Calculated properties

| crystal | system | theory | remark | unsigned energy difference of the defect between the two domains [eV] |
|---|---|---|---|---|
| Al in place of Hf paired with a vacancy of O at the 180° domain wall on (010) in polar orthorhombic (Pca21) HfO2 | with the tetragonal pattern reversed and the polar layers in register, which is locally Pbca, charge +1, defect at (0, 0, 0) and (-0.25, -0.25, 0.25) of the non-polar parent's cell, 3-fold O site, one defect per 53 Å² of wall | PBEsol on r2SCAN+rVV10 geometries | not checked against measurements; uncorrected for its images' field, which can attract the wall | 0.001 |
| interstitial O at the 180° domain wall on (010) in polar orthorhombic (Pca21) Hf0.5Zr0.5O2 | for a defect in the -2 charge state at (0, 0, 0.5) of the nonpolar parent cell, one per 53 Å² of Pbca-like wall, tetragonal distortion inverted, polar layers in registry, cation layers alternating along c | LDA on r2SCAN+rVV10 geometries | not checked against measurements; the defect partly reverses its neighbours; the defect changes its form as the wall passes; uncorrected for its images' field, which can attract the wall | 0.001 |
| Sr in place of Hf paired with a vacancy of O at the 180° domain wall on (100) in polar orthorhombic (Pca21) HfO2 | with the tetragonal pattern reversed and the polar layers in register, charge 0, defect at (0, 0, 0) and (0.25, -0.25, 0.25) of the non-polar parent's cell, 3-fold O site, one defect per 51 Å² of wall | HSE06 on r2SCAN+rVV10 geometries | not checked against measurements | 0.013 |
| polar orthorhombic Pca2₁ HfO2 with La on an Hf site paired with a vacant O site at the 180° domain wall on (010) | same sign of tetragonal distortion in both domains, no polar-layer offset, defect of charge +1 at fractional coordinates (0, 0, 0) and (0.25, -0.25, -0.25) of the paraelectric parent, 3-coordinated oxygen site, wall area 53 Å² per defect | HSE06 on r2SCAN+rVV10 geometries | not checked against measurements; the defect's form is only metastable; uncorrected for its images' field, which can attract the wall; the defect changes its form as the wall passes | 0.359 |